## Co2GaAl (P4/mmm), (110) surface, 6.0 Å film
DFT-LDA results
electron work function: 4.9 eV

## Hf2Au, (001) slab, about 12 Å thick
GGA-PBE results
electron work function: 4.1 eV

## Hf3WO8 (Cmmm), (010) surface plane, 3.5 Å film
GGA-PBE results
electron work function: 5.0 eV

## rock-salt CdSe, (110) surface plane, 8.0 Å film
GGA-PBEsol results
electron work function: 5.0 eV